When AlB3N4 (P63mc) is calculated with PBEsol, the average lattice thermal conductivity at 300 K is 73.76 W/mK, the 300 K lattice thermal conductivity (LTC) transverse to the c axis is 62.45 W/mK, the κ$_{ph}$ ∥ c at 300 K is 96.36 W/mK and the average lattice thermal conductivity of the isotopically pure crystal at 300 K is 76.00 W/mK.

When BeZnS2 (P3m1) (+3% uniaxial strain along [0001]) is calculated with PET-OMAD-S (machine-learned potential), the average lattice thermal conductivity at 300 K is 28.68 W/mK, the 300 K lattice thermal conductivity (LTC) transverse to the c axis is 31.14 W/mK, the κ$_{ph}$ ∥ c at 300 K is 23.76 W/mK and the average lattice thermal conductivity of the isotopically pure crystal at 300 K is 30.86 W/mK.

When half-Heusler NiTiSi is calculated with PET-OMat-S (machine-learned potential) (remark: doubtful), the average lattice thermal conductivity at 300 K is 30.93 W/mK and the average lattice thermal conductivity of the isotopically pure crystal at 300 K is 35.23 W/mK.

We ran PET-OMAD-S (machine-learned potential) on ordered Mg$_{0.5}$Zn$_{0.5}$O (R$\bar{3}$m) and found that its average lattice thermal conductivity at 300 K is 9.946 W/mK, its 300 K lattice thermal conductivity (LTC) transverse to the c axis is 10.63 W/mK, its κ$_{ph}$ ∥ c at 300 K is 8.574 W/mK and its average lattice thermal conductivity of the isotopically pure crystal at 300 K is 10.18 W/mK.